First-principles data

TiFe3Rh4 (space group P4/mmm) | r²SCAN | optical absorption per unit volume of a small spherical particle in water between 400 and 700 nm 8.1 μm²/μm³ | optical absorption per unit volume of a small spherical particle in water between 700 and 1350 nm 3.2 μm²/μm³
Ba2ZnGeN (space group P21/m) | r2SCAN+rVV10 | cell volume per atom 26 Å^3/atom
K2Se5 (space group C2/m) | r2SCAN+rVV10 | splitting of the top two valence bands 0.98 eV
cubic K2SnCl6 (space group Fm-3m) | r2SCAN+rVV10 | energy above the hull (EAH) 6 meV atom⁻¹ | cohesive energy 3.25 eV per atom | density ρ 2.82 g cm⁻³ | E_form (SOC) -1.787 eV per atom; vs experimental value: density = 2.7 g/cm³ (cubic I1_1), formation enthalpy = -1518 kJ/mol (single crystal, 298 K)
WC-type ZrS (space group P-6m2) | r²SCAN | plasma frequency 1.02 eV | rms band velocity at the Fermi level 3.17 ×10⁵ m/s | electrical resistivity times electron MFP 182 ×10⁻¹⁶ Ω m² | minimum unscreened plasma frequency 1.00 eV | largest principal plasma frequency 1.05 eV | best-axis ρλ 176 ×10⁻¹⁶ Ω m²
Na2MgZnBi2 (space group Ibam) | HSE | computed electronic band gap 0.5 eV
RaAtF (space group P4/nmm) | r2SCAN+rVV10 | electron density-of-states effective mass 0.22 m_0 | effective DOS Nc (T = 300 K) 2.6e+18 per cm³ | energy offset of the second conduction band from the first 0.35 eV | effective mass of holes 1.5 m_0 | m*_DOS,h 3.6 m_0 | valence band effective density of states Nv at 300 K 1.7e+20 per cm³
BaPd(SeO3)2 (space group C2/c) | r²SCAN | average Bader charge of Ba 1.71 e | average Bader charge of Pd 0.92 e | average Bader charge of Se 2.02 e | average Bader charge of O -1.11 e
Pb2NiUS5 (space group Cmc21) | r²SCAN | Ni-projected spin moment magnitude from a calculation with spin-orbit coupling 1.14 μ_B | U-projected spin moment magnitude from a calculation with spin-orbit coupling 1.43 μ_B | net spin magnetic moment including spin–orbit interaction 0.11 μB per formula unit
K2Ca4Si8O21 (space group P-1) | r²SCAN | bulk modulus B0 72 GPa
Ba2RhSn2 (space group C2/m) | r²SCAN | average interband ε₂ between 800 and 2500 nm 22
Ni6Pt (space group C2/m) | r²SCAN | Ni-projected spin moment magnitude from a calculation with spin-orbit coupling 0.84 μ_B | Pt-projected spin moment magnitude from a calculation with spin-orbit coupling 0.30 μ_B | net spin magnetic moment including spin–orbit interaction 4.89 μB per formula unit
BaPdGeSi2 (space group I4mm) | r²SCAN | 4p-projected electron count per Ge site in the occupied bands 3.0 | normalized first moment of the occupied Ge 4p projected density of states about EF -3.29 eV | 3p-projected electron count per Si site in the occupied bands 2.8 | normalized first moment of the occupied Si 3p projected density of states about EF -3.33 eV
CsLiFe2Cl8 (space group C2/m) | r2SCAN+U+rVV10 | E_form -1.4 eV per atom
Ba3CrO6 (space group Cmc21) | r²SCAN | electron density-of-states effective mass 16 m_0 | effective DOS Nc (T = 300 K) 1.6e+21 per cm³ | energy offset of the second conduction band from the first 0.00 eV | effective mass of holes 3.3 m_0 | m*_DOS,h 8.9 m_0 | valence band effective density of states Nv at 300 K 6.7e+20 per cm³
CsRbCuBr4 (space group P21) | r2SCAN+U+rVV10 | AFM ordering temperature (TN) 4.0 K | MFA critical temperature Tc 5.5 K | Curie-Weiss temperature θCW -2.1 K | energy width of the spin-wave spectrum 3.6 meV | maximum spin wave speed c_max 1.6 km/s | smallest spin wave velocity 0.88 km/s
TlHIBr (space group R3m) | r2SCAN+rVV10 | ab-plane effective electron mass 0.55 m_0 | effective electron mass in the c direction 0.56 m_0
HfTaNbIr (space group F-43m) | r²SCAN | bulk modulus B0 213 GPa
FePd3 (space group I4/mmm) | r²SCAN | cell volume per atom 14 Å^3/atom
Tl3MnSn2Te6 (space group C2/m) | r2SCAN+rVV10 | Js 0.12 T | spin polarization at the Fermi level -8 %
UO2(H3PO2)(H2PO2)2 (space group P212121) | r²SCAN | 6d-projected electron count per U site in the occupied bands 1.7 | centre of gravity of the occupied U 6d states with respect to the top of the valence band -3.38 eV | 5f-projected electron count per U site in the occupied bands 2.6 | centre of gravity of the occupied U 5f states with respect to the top of the valence band -1.60 eV | 1s-projected electron count per H site in the occupied bands 0.9 | centre of gravity of the occupied H 1s states with respect to the top of the valence band -4.28 eV
NbCoRhZn (space group F-43m) | r²SCAN | bulk modulus B0 200 GPa
AlAsS3 (space group C2/m) | HSE | computed electronic band gap 2.2 eV
MoPt2Ge3 (space group Pmc21) | r²SCAN | electronic density of states at the Fermi level N(EF) 0.21 per eV per atom